full matrix elements in PBEsol, on HSE06's bands run on Cd1 Te2 Zn1 (I-42d) finished: hole mobility μh (full matrix elements) = 150 cm2/V·s
full matrix elements in PBEsol, on HSE06's bands run on Be3 Se4 Zn1 (P-43m), carriers: holes finished: hole mobility μh (full matrix elements) = 120 cm2/V·s
full matrix elements in PBEsol, on HSE06's bands run on lonsdaleite Si, carriers: holes finished: hole mobility μh (full matrix elements) = 1300 cm2/V·s
full matrix elements in PBEsol, on HSE06's bands run on Mg1 Se4 Zn3 (I-42m), carriers: holes finished: hole mobility μh (full matrix elements) = 57 cm2/V·s
full matrix elements in PBEsol, on HSE06's bands run on Al2 In1 Sb3 (Imm2) finished: hole mobility μh (full matrix elements) = 550 cm2/V·s
full matrix elements in PBEsol, on HSE06's bands run on Be1 Hg1 Te2 (I-42d), carriers: holes finished: hole mobility μh (full matrix elements) = 130 cm2/V·s
full matrix elements in PBEsol, on HSE06's bands run on Sb2 Si1 Zn1 (I-42d), carriers: holes finished: hole mobility μh (full matrix elements) = 1400 cm2/V·s
full matrix elements in PBEsol, on HSE06's bands run on CdSiP2 chalcopyrite, carriers: holes finished: hole mobility μh (full matrix elements) = 310 cm2/V·s
full matrix elements in PBEsol, on HSE06's bands run on 2H-MoS2, carriers: holes finished: hole mobility μh (full matrix elements) = 420 cm2/V·s
full matrix elements in PBEsol, on HSE06's bands run on delafossite AgAlO2 (R-3m), carriers: holes (remark: not converged) finished: hole mobility μh (full matrix elements) = 27 cm2/V·s
full matrix elements in PBEsol, on HSE06's bands run on Ba1 Li2 Se4 Si1 (I-42m), carriers: holes finished: hole mobility μh (full matrix elements) = 33 cm2/V·s
full matrix elements in PBEsol, on HSE06's bands run on Cd1 Se4 Zn3 (P-43m) finished: hole mobility μh (full matrix elements) = 60 cm2/V·s
full matrix elements in PBEsol, on HSE06's bands run on CoAu2AlO4 (P-3m1), carriers: holes finished: hole mobility μh (full matrix elements) = 300 cm2/V·s
full matrix elements in PBEsol, on HSE06's bands run on Ag1 Po2 Tm1 (P-3m1), carriers: holes finished: hole mobility μh (full matrix elements) = 200 cm2/V·s
full matrix elements in PBEsol, on HSE06's bands run on Cd1 Te1 finished: hole mobility μh (full matrix elements) = 110 cm2/V·s
full matrix elements in PBEsol, on HSE06's bands run on 2H-AgGaO2 (P63/mmc), carriers: holes finished: hole mobility μh (full matrix elements) = 15 cm2/V·s
full matrix elements in PBEsol, on HSE06's bands run on 2H delafossite AuAlO2, carriers: holes finished: hole mobility μh (full matrix elements) = 71 cm2/V·s
full matrix elements in PBEsol, on HSE06's bands run on ZnGa2GeAs4 (I-42m), carriers: both finished: hole mobility μh (full matrix elements) = 600 cm2/V·s
full matrix elements in PBEsol, on HSE06's bands run on 2H-GaS finished: hole mobility μh (full matrix elements) = 57 cm2/V·s
full matrix elements in PBEsol, on HSE06's bands run on Ge1 Hg2 Se4 (I-4), carriers: holes finished: hole mobility μh (full matrix elements) = 65 cm2/V·s
full matrix elements in PBEsol, on HSE06's bands run on w-BN, carriers: holes finished: hole mobility μh (full matrix elements) = 540 cm2/V·s
full matrix elements in PBEsol, on HSE06's bands run on MoSe2 (P63/mmc), carriers: holes finished: hole mobility μh (full matrix elements) = 300 cm2/V·s
full matrix elements in PBEsol, on HSE06's bands run on S2 Tl1 Tm1 (R-3m) finished: hole mobility μh (full matrix elements) = 83 cm2/V·s
full matrix elements in PBEsol, on HSE06's bands run on Al3 P3 Si10 (Pmm2), carriers: holes finished: hole mobility μh (full matrix elements) = 420 cm2/V·s
full matrix elements in PBEsol, on HSE06's bands run on Au3 Br1 K1 Rb3 (R-3m), carriers: holes finished: hole mobility μh (full matrix elements) = 110 cm2/V·s
full matrix elements in PBEsol, on HSE06's bands run on half-Heusler ZrPdSn finished: hole mobility μh (full matrix elements) = 150 cm2/V·s
full matrix elements in PBEsol, on HSE06's bands run on As2 Cd1 (Pna2_1), carriers: holes finished: hole mobility μh (full matrix elements) = 51 cm2/V·s
full matrix elements in PBEsol, on HSE06's bands run on Ga2AlP3 (P3m1) finished: hole mobility μh (full matrix elements) = 200 cm2/V·s
full matrix elements in PBEsol, on HSE06's bands run on S2 W1 (P6_3/mmc), carriers: holes finished: hole mobility μh (full matrix elements) = 1200 cm2/V·s
full matrix elements in PBEsol, on HSE06's bands run on Cu2 Hf1 Te4 Zn1 (P-42m), carriers: holes finished: hole mobility μh (full matrix elements) = 270 cm2/V·s
full matrix elements in PBEsol, on HSE06's bands run on Ga1 N1 finished: hole mobility μh (full matrix elements) = 61 cm2/V·s
full matrix elements in PBEsol, on HSE06's bands run on Ge1 Pt1 S1 (P2_13), carriers: both finished: hole mobility μh (full matrix elements) = 430 cm2/V·s